Ni₃CoTi₄Si₄ in Pm, No. 6, -4.5% uniaxial strain along [010] by GGA-PBEsol -> density of states within about 0.4 eV of the Fermi energy 0.614 states/eV per atom, E_strained − E_unstrained 14.39 meV/atom, longitudinal stress in uniaxial tension (+) or compression (−) -7.380 GPa
Sn₃MoS₅Se₃ in Cm, No. 8 by mBEEF -> density of states within about 0.4 eV of the Fermi energy 0.446 states/eV per atom
CoRh₅ in P4/mmm, No. 123, -3% uniaxial strain along [001] by r²SCAN -> density of states within about 0.4 eV of the Fermi energy 1.223 states/eV per atom, maximum atom-resolved spin moment 2.075 μ_B
Sn₃AlNb₂ in Fdd2, No. 43 by HISS+SOC -> density of states within about 0.4 eV of the Fermi energy 0.350 states/eV per atom
NbTa₂Hf₃N₆ in P3m1, No. 156 by TM -> density of states within about 0.4 eV of the Fermi energy 0.286 states/eV per atom
SbGaN2 in P-3m1 by r²SCAN -> density of states within about 0.4 eV of the Fermi energy 0.170 states/eV per atom, stiffness matrix element C11 292.1 GPa, stiffness matrix element C12 135.8 GPa, stiffness matrix element C13 6.56 GPa, stiffness matrix element C33 31.90 GPa, stiffness matrix element C44 -2.17 GPa
HfZr2Ni4Ge4 in Immm, +0.5% uniaxial strain along [100] by r²SCAN -> density of states within about 0.4 eV of the Fermi energy 0.404 states/eV per atom, E_strained − E_unstrained 0.270 meV/atom, longitudinal stress in uniaxial tension (+) or compression (−) 1.137 GPa
RuFeMn₈Ti₁₀ in I4/mmm, No. 139 by EV93 -> density of states within about 0.4 eV of the Fermi energy 0.898 states/eV per atom, spin polarization near the Fermi level -51.41 %, maximum atom-resolved spin moment 1.182 μ_B